Within r²SCAN, S on the O site neighboring a vacant O site in α-quartz SiO2 (M_tot = 1 μ_B at q = +1, M_tot = 0 μ_B at q = 0, metastable state at q = 0) (remark: one charge is never the lowest (negative U); such energies were too low in their lab check) is found to have a vertical emission energy if radiative (electron capture at charge +1) of 1.15 eV, a vertical photoionization energy (electron release from charge 0) of 3.95 eV, a vertical emission energy if radiative (hole capture at charge 0) of 2.66 eV and a vertical photoionization energy (hole release from charge +1) of 5.46 eV.